First-principles data

Crystal & Space group & System & Functional & Remark & Result \\
\hline
tellurium-I & - & W$_\text{i}$ center & DD-RSH-CAM & an unsure finite-size correction; a lower state may be missing; spin-orbit coupling matters here, and is left out; less sure for a partly filled d or f shell; this method missed its lab check & (+/0) charge transition level above the VBM 0.24 eV; (+/0) charge transition level below the CBM 0.20 eV \\
atomistic model 3 of SiO$_2$ on the (001) surface of silicon & - & O atom (bonded to 2 Si at 1.62 to 1.64 Å with an angle of 132°; 5.3 Å from the defect's centre; 1.6 Å into the amorphous SiO2 from the interface) at a regular Si-Si bond with added F (charge 0; spin moment 1 μB; 0.5 Å into the Si from the interface) in a stack & PBEsol ΔSCF on HSE06 geometries & atoms' shifts narrowly missed their lab check; one small model of the interface; the mean of any spin-split line; the passivant doesn't stay bonded at the defect; the named bond stays whole, and another breaks & ΔBE(O 1s) vs. the interior mean of defect-free amorphous SiO$_2$ -0.87 eV \\
conversion of adsorbed CH$_3$C(CH$_2$)C(CH$_2$)CH$_2$ and adsorbed oxygen into adsorbed CH$_3$C(CH)C(CH$_2$)CH$_2$ and adsorbed OH on Ru(10$\bar{1}$5) & - & - & harmonic transition-state theory on optB88-vdW//rev-vdW-DF2 & the same calculation in rev-vdW-DF2 missed its lab check on barriers & log10 of the forward rate constant in s⁻¹ at 200 °C, per site at unit coverages -4.9; log10 of the forward rate constant in s⁻¹ at 300 °C, per site at unit coverages -1.7; log10 of the forward rate constant in s⁻¹ at 400 °C, per site at unit coverages 0.5; base-10 logarithm of the per-site reverse rate constant in s⁻¹ at 300 °C and unit coverages 0.3 \\
hexagonal Bi5 La3 Mg1 & P6$_3$/mcm & r2SCAN-optimized geometry & PBEsol + Boltzmann transport with a constant mean free path & not checked against measurements; without dispersion, so weakly bound layers or chains may lie too far apart & three-axis average of the transverse orbital MR at a field-mean free path product of 100 T nm 6.6 %; three-axis average of the transverse orbital MR at a field-mean free path product of 1000 T nm 100 %; orbital contribution to the longitudinal magnetoresistance at Bλ = 100 T nm, averaged over x, y and z 2.7 %; orbital contribution to the longitudinal magnetoresistance at Bλ = 1000 T nm, averaged over x, y and z 28 % \\
monolayer MoS2, after adsorbing 11.5 F per nm² & - & reaction HF(g) → F(surface) + 1/2 H2(g), 1.40 nm² cell & rev-vdW-DF2//r2SCAN+rVV10 & not checked against measurements; a rebuilt layer, which a real surface needn't reach; its electronic state is in doubt & mean ΔE$_{rxn}$ from zero up to this coverage 0.82 eV \\
the aqueous oxidation of the Si-H bond of Si(SiH3)(PH2)(OH)-H (a cluster model of silicon with phosphorus) by H2O2 & - & 3 further explicit waters, etchant at 1 mol/L, multistep oxidation & DLPNO-CCSD(T)/CBS//B3LYP-D4 plus ωB97M-V/SMD solvation & this method missed its lab check; in ωB97M-V/SMD it lies below a neighboring minimum, so is no barrier from that side & relative Gibbs energy of TS1 (Si-O bond forming and H transfer, 25 °C, separated reactants taken as zero) 82.8 kJ mol⁻¹ \\
the gas-phase dissociative electron attachment e⁻ + n-C3F7OCH3 → CH3OCF2CFCF3⁻ + F & - & parent molecule: heptafluoropropyl methyl ether & r2SCAN-D4//ωB97X-D3(BJ) & not checked against measurements & thermodynamic threshold energy at 0 K 2.78 eV \\
monoclinic IGZO & P2/m & N$_\text{O}$-N$_\text{O}$, Ga and Zn ordered in rows, charge +3, C1 symmetry, atom: the other of the defect's two N, with 1 N and 1 Ga as neighbours & r2SCAN & further local modes may be missing & ∠N–N–Ga 100 deg \\
zinc-blende silicon carbide & - & Y$_\text{C}$ center & r2SCAN with HSE06 band edges & this method missed its lab check & most positive thermodynamically stable charge state 4 e; lowest stable net charge 0.00 e \\
monoclinic zirconia & - & migration of the S$_\text{O}$–V$_\text{O}$ pair, path: the lowest for long-range travel within one plane, charge +2 & HSE06 & a rival form or path lies close; not checked against measurements & migration volume ΔV$_m$ = ∂E$_m$/∂P 4.7 Å^3; strain derivative of the migration barrier for biaxial strain in the (001) plane (tensile positive) -3 meV/%; slope of the hopping barrier versus tensile strain for uniaxial loading along [100] 28 meV/% \\
third intermediate in the aqueous cleavage of the Hf-O bond of Hf(OH)3-OTi(OH)3 (a cluster model of doped or mixed HfO2) by HF2⁻ & - & 3 further explicit waters, etchant at 1 mol/L, a path on which the metal first binds the new group; at this point: with the bond whole and a new group other than water on the metal & ωB97M-V/SMD//B3LYP-D4 & - & Hf–O(leaving group) Wiberg bond index 0.37; IAO-derived charge of the hafnium center 1.76 e; leaving O atom charge (IAO) -0.81 e \\
an isolated pair of neutral B and Xe atoms & - & lowest electronic state found, relative to the separate atoms & scalar-relativistic MP2 & not checked against measurements & interatomic potential energy U(r) at r = 0.5 Å 617.4 eV; interatomic potential energy U(r) at r = 0.6 Å 363.5 eV; interatomic potential energy U(r) at r = 0.8 Å 145.9 eV; interatomic potential energy U(r) at r = 0.9 Å 98.58 eV; interatomic potential energy U(r) at r = 1 Å 67.69 eV; interatomic potential energy U(r) at r = 1.1 Å 46.33 eV \\
B-tantalum pentoxide & C2/c & B$_\text{Ta}$ center, under the most favourable growth conditions for the dopant, Δμ_B = -5.1 eV and Δμ_Ta = -8.07 eV relative to the elemental phases & r2SCAN with HSE06 band edges & not checked against measurements & charge-state +4 formation energy (E$_F$ at the VB maximum) 0.16 eV; charge-state +3 formation energy (E$_F$ at the VB maximum) 0.36 eV; charge-state +2 formation energy (E$_F$ at the VB maximum) 1.48 eV; charge-state +1 formation energy (E$_F$ at the VB maximum) 2.63 eV; charge-state -1 formation energy (E$_F$ at the VB maximum) 5.90 eV; charge-state -2 formation energy (E$_F$ at the VB maximum) 7.07 eV \\
amorphous indium gallium zinc oxide with an atomic ratio of In:Ga:Zn = 2:1:1 & - & O atom (bonded to 3 In and 1 Ga; 3.54 Å from the defect) at interstitial H (charge -1; as a hydroxyl; nearest metals In at 2.5 Å, In at 2.7 Å, Zn at 2.8 Å, Zn at 2.8 Å and In at 2.9 Å) & LAK on r2SCAN geometries & such values missed their lab check; a learned potential made the glass; the structure isn't a minimum in HSE06; metals trap two of the electrons, and in HSE06 such forms are almost never as stable as charge +1; includes a lasting rearrangement of the glass & C_Q(¹⁷O) 2.70 MHz \\
cubic B1 Hf1 Rh3 & Pm$\bar{3}$m & r2SCAN-optimized geometry & HSE06 & its Fermi surface is small, so slight doping could change this greatly; it has a gap, or nearly one, in some functional, so may be no metal & ρ₀λ product (constant mean free path approximation) 753 ×10⁻¹⁶ Ω m² \\
H scission step BHOC(CH$_3$)(CHC(CH$_3$)(O))* → BOC(CH$_3$)(CHC(CH$_3$)(O))* + H* on the (321) facet of Mo & - & - & optB88-vdW//rev-vdW-DF2 & not checked against measurements & reaction energy relative to isolated adsorbed species, without coadsorbate interactions -0.24 eV \\
(11$\bar{2}$0) 180° domain wall in wurtzite ZnS & - & IDB with armchair geometry & HSE06 on r2SCAN+rVV10 geometries & not checked against measurements; small changes of the gap are unreliable & computed energy gap (of a single domain, on the supercell's k-mesh) 3.35 eV; computed energy gap (with the walls, on the supercell's k-mesh) 3.39 eV; VBM energy measured from the VBM of a single domain 0.00 eV; CBO relative to a single domain 0.04 eV \\
the reaction TaNBr2* → TaNBr* + Br* on N-terminated ε-TaN(10-11) & - & - & optB88-vdW//rev-vdW-DF2 & this method puts whole depositions too far uphill & reaction energy relative to isolated adsorbed species, without coadsorbate interactions -0.10 eV \\
aqueous reaction H15FSi10 (SMILES F[Si]12[SiH2][SiH]3[SiH2][SiH]([SiH2][SiH]([SiH2]3)[SiH2]1)[SiH2]2) + H2O → H17FOSi10 (SMILES O[Si]1(F)[SiH2][SiH]2[SiH2][SiH]([SiH3])[SiH2][SiH]([SiH2]2)[SiH2]1) & - & undissociated species, c = 1 mol/L, pure H2O as implicit solvent only & DLPNO-CCSD(T)/CBS//B3LYP-D4 plus ωB97M-V/SMD solvation & checked against only a few measurements & reaction free energy at 25 °C -49.3 kJ mol⁻¹ \\
zinc-blende SiGe & F$\bar{4}$3m & P$_\text{Si}$ center, chemically ordered alloy, most stable configuration at every charge state & HSE06 & the same atoms are lower as another defect; not checked against measurements & relaxation volume ΔV$_{rel}$ of the +1 charge state, Fermi energy at the valence band edge -0.9 Å^3; charge-state +1 relaxation volume, Fermi level pinned to the conduction band edge -3.7 Å^3; strain derivative of the defect formation energy, dE_f/dε, for biaxial tension in the (001) plane, q = +1, E$_F$ at the VBM 6 meV/%; strain sensitivity of the charged-state formation energy at the VBM, q = +1, uniaxial tensile stress along [110], signed per unit tensile strain 3 meV/% \\
the gas-phase dissociation GaH2(NMe2)⁺ → GaH2⁺ + NMe2 & - & - & ωB97M-V//ωB97X-D3(BJ) & not checked against measurements & ΔE$_{diss}$(0 K) 2.50 eV \\
amorphous Si2N2O & - & reaction Si-O + NH3 → Si-NH2 + H-O of one molecule with one Si-O bond, at one 1.67 Å bond picked for a low product, with the attacked Si bonded to 2 O and 2 N, and the leaving O to 2 Si at an angle of 89° to the bond & PBE0-D3(BJ) on r2SCAN+rVV10 geometries & not checked against measurements; a learned potential made the glass & relative energy ΔE of the reactant complex (free gas + empty glass = 0) 0.36 eV \\
hcp Ru(0001) / Rh2Si-terminated MnP-type RhSi(101) junction & - & layers bottom-up, 12:3 surface cells, max. strain 2.1%, close-packed directions parallel & r2SCAN + Landauer transport & this method missed its lab check on sharp joins of pure metals; an idealized interface; may not be converged; sensitive to the cell, as the crystal has few channels & specific resistance (resistance × area) 5.47 fΩ m²; R̄ (incident from bottom Ru) 92.8 %; averaged electron reflection probability from the overlying RhSi side 38.6 %; Landauer conductance per unit area 0.1201 ×10¹⁵ S/m² \\
gas-phase dissociative electron attachment e⁻ + MoOCl(NMe2) → MoCl(NMe2)⁻ + O & - & - & PBE0-D3(BJ)//ωB97X-D3(BJ) & not checked against measurements; a ground state's spin is unsure & thermodynamic threshold energy at 0 K 5.24 eV \\